Simulation summary

* a-Al$_{2}$O$_{3}$ (7.2 F/nm²), Al atom (bonded to 2 C and Cl, and to F of the surface) of intact adsorbed AlMe2Cl, surface concentration Γ = 0.90 nm⁻²: r2SCAN+rVV10 (remark: one small patch, and a learned potential made the glass; the surface is metastable, as it has a lower form; a bond of the surface opens) shortest Al–C bond length 1.93 angstrom, largest bond length d(Al–C) 1.94 angstrom, Al-Cl bond distance 2.34 angstrom, Al–F(surf) bond length 1.84 angstrom, vertical position with respect to the top non-H surface atom prior to adsorption 1.4 angstrom
* α-cristobalite SiO$_{2}$(101) slab with single (Q3) silanols at a coverage of 4.9 nm⁻², Al atom (bonded to 3 C, and to O of the surface) of intact adsorbed AlEt3, surface concentration Γ = 0.61 nm⁻²: r2SCAN+rVV10 shortest Al–C bond length 1.98 angstrom, largest bond length d(Al–C) 2.00 angstrom, Al–O(surf) bond length 2.00 angstrom, vertical position with respect to the top non-H surface atom prior to adsorption 1.9 angstrom